Within optB88-vdW//rev-vdW-DF2, the reaction Ru(C6H6)(chd)* + O* → Ru(cyclo[CCHCHCHCHCH])(chd)* + OH* on Ru(10-15) (chd: 1,3-cyclohexadiene) (remark: the same calculation in rev-vdW-DF2 missed its lab check) is found to have an activation barrier from the separately adsorbed reactants of 1.22 eV.
tetragonal (P42/nmc) ZrO2:Sc with Sc at a cation-site fraction of 12.5% and compensating V_O at an O-site fraction of 3.12% (unstressed, disorder represented by a single Zr28Sc4O62 quasirandom cell) was studied in HSE06 on r2SCAN+rVV10 geometries (remark: not checked against measurements; the polar phase is strongly distorted), where its highest filled level relative to the polar Pca21 phase's (aligned at the anions) equals -0.12 eV and its lowest empty level relative to the polar Pca21 phase's (aligned at the anions) equals 0.27 eV.
Diffusion of interstitial F in rutile GeO2 (P42/mnm) (path: the lowest for long-range travel along one line, charge -1) was studied in hybrid DFT (HSE06) (remark: not checked against measurements), where its migration barrier equals 0.07 eV.
Hf(NO3)4 adsorbed on amorphous HfO2 with 6.7 OH per nm² (1.19 nm² cell) was studied in r2SCAN+rVV10 (remark: a lower, reacted state exists; one patch of a glass that a learned potential made), where its change in the cell's dipole moment on adsorption (positive if its positive end points outward) equals -0.63 e Å, its zero-point correction to the adsorption energy equals 0.07 eV and its harmonic entropy of adsorption (250 °C, 1 bar) equals -246 J/(mol K).
a single Cu adatom on Au(111) was studied in r2SCAN+rVV10 (remark: this method missed its lab check on metal adatoms), where its adsorption energy from the free atom (negative if bound) equals -3.052 eV.
The H interstitial (H(i)) in hafnon (HfSiO4) (spin magnetic moments of 1 and 0 μB in charge states 0 and -1, respectively) was studied in hybrid DFT (HSE06) (remark: one charge is never the lowest (negative U); one vibration describes it poorly; such values missed their lab check), where its Huang Rhys factor (charge 0, from the geometry of charge -1) equals 45, its effective phonon energy (charge 0, along the 0/-1 configuration coordinate) equals 40 meV, its Huang Rhys factor (charge -1, from the geometry of charge 0) equals 49, its effective phonon energy (charge -1, along the 0/-1 configuration coordinate) equals 49 meV, its emission width at 0 K (electron capture at charge 0) equals 0.82 eV and its emission width at 0 K (hole capture at charge -1) equals 0.65 eV.
Within ωB97M-V/C-PCM//B3LYP-D4, In–P bond oxidation in InCl2(H2O)-PH2 (InP cluster model) by aqueous H2O2 (+3 explicit H₂O, c(etchant) = 1 mol/L, stepwise oxidation, alternative to the most favorable path found) (remark: this method missed its lab check; probably too high, as this functional overestimates saddles with a long O-O bond; the metal has fewer neighbors than in many solids, so may react far more easily than its film; the metal may hold too few waters; ωB97M-V's barriers on metals are below measured ones) is found to have a Gibbs energy barrier at 25 °C (largest rise from the reactants or any minimum reached first) of 105.9 kJ/mol.
Within HSE06 on r2SCAN geometries, an O atom (bonded to 1 In, 1 Ga and 1 Zn at 1.82 to 2.08 Å) in amorphous indium gallium zinc oxide with an atomic ratio of In:Ga:Zn = 3:1:2 (non-defective cell, melt-quench realization 5) (remark: such values missed their lab check; a learned potential made the glass) is found to have a quadrupole coupling C_Q of ¹⁷O of 5.86 MHz.